DFT results

HSE06-D3//r2SCAN+rVV10 run on CO2 adsorbed on aminated monoclinic HfO2(001), with 3.8 bridging NH2 and 3.8 bridging OH per nm², coverage 0.95 per nm², reacted: CH2NO2 (with NH2 from the surface, on Hf) (remark: not checked against measurements; the surface is metastable, as it has a lower form; other products may be lower) finished: reactive chemisorption energy, gas-phase reference (negative = exothermic) = -1.20 eV